formula  space group  system  method  remark  substitution energy E_sub [eV]
PtCsRbI6  F-43m  Sr(Rb), 1 out of 4  DFT-PBEsol  doubtful  -1.5
ThCr2Si2-type Pd2BaAs2  I4/mmm  K(Ba), 1 out of 5  DFT-PBE  -  1.7
AlGaP2  P-4m2  Si substituting for Al, 1 in 8  MACE-MPA-0 (machine-learned potential)  -  1.3
Ca2SiCO6  R32  Lu substituting for Ca, 1 in 8  SevenNet-l3i5 (machine-learned potential)  -  -1.8
bcc V  -  Mn(V), 1 out of 32  PET-OMat-S (machine-learned potential)  -  -0.7
InCdSc6  P-6m2  Hg(In), 1 out of 6  DFT-r2SCAN  -  0.4
β-GaSe  P63/mmc  C substituting for Ga, 1 in 16  DFT (LDA)  doubtful: it includes the strain energy of another functional's geometry  4.7
Si3As4  P31c  Ga(Si) (site 2 of 2), 1 out of 12  DFT-PBEsol  -  -0.4
GeBi2Te4  -  Br(Te) (3-fold site) in a sheet, 1 out of 16  DFT-PBE  -  -0.1
Sn2Ni2TiHf  Pmn2_1  In(Sn) (next to 4 Hf, 4 Ni and 2 Ti), 1 out of 8  DFT-PBE  -  1.1
PbCdTe2  R-3m  I substituting for Te, 1 in 14  DFT-PBE  -  -0.3
Sn2Pb5S4Se3  C2  As(S) (site 1 of 4), 1 out of 8  PET-MAD-S 1.6 (machine-learned potential)  -  1.1
MoTaN2  P3m1  Nb(Mo) (site 2 of 2), 1 out of 8  DFT-PBEsol  -  -1.4
PdFe  R-3m  Ni(Fe), 1 out of 16  MACE-MPA-0 (machine-learned potential)  -  -0.1
TiZrTe4  P2/m  Hf(Ti), 1 out of 4  MACE-MPA-0 (machine-learned potential)  doubtful: it includes the strain energy of another functional's geometry  -0.4
InLiOTe  Pmm2  Ga(In), 1 out of 8  DFT-PBE  doubtful: it includes the strain energy of another functional's geometry  -0.5
SnZrS4  Imma  Se(S) (next to 1 Sn and 2 Zr), 1 out of 16  PET-OMat-S (machine-learned potential)  -  0.2
FeB-type YNi  Pnma  La substituting for Y, 1 in 16  DFT-r2SCAN  -  0.4
MoSnS4  P-6m2  Ta(Mo), 1 out of 4  PBE+D3(BJ)  -  -1.1
beta-SrSi2  I4_1/amd  K(Sr), 1 out of 10  DFT-PBEsol  -  1.9
SnSiO4  P-42_1m  Nb(Sn), 1 out of 4  WC  doubtful: it includes the strain energy of another functional's geometry  -3.1
AlScN2  P-3m1  Cd(Al) (site 1 of 2), 1 out of 12  MACE-MPA-0 (machine-learned potential)  -  5.1
BeGeAs2  R3m  Bi(Ge), 1 out of 7  PET-MAD-S 1.6 (machine-learned potential)  -  1.5
Zn3Mg2Te5  R3m  Cl(Te) (site 4 of 5), 1 out of 20  PET-OMAD-S (machine-learned potential)  -  -0.7